First-principles data

A W$_\text{Fe}$ center in L12 FePd$_3$ (1/8 substitution) was studied in DFT-r2SCAN, where its ΔE$_{sub}$ equals 0.49 eV.
Within MACE-MPA-0 (machine-learned potential), W substituting for Ta in TaMnGe (P-62m) (1 in 9) is found to have a ΔE$_{sub}$ of 1.09 eV.
A Sb$_\text{Sn}$ center (5-fold site) in LaNiAuSn$_2$ (Cmme) (1/12 substitution) was studied in DFT-HSE06, where its ΔE$_{sub}$ equals -0.26 eV.
Within DFT-PBEsol, a Co$_\text{Cu}$ center in Ca$_2$Pt$_3$Cu (R$\bar{3}$m) (1/4 substitution) is found to have a ΔE$_{sub}$ of 0.46 eV.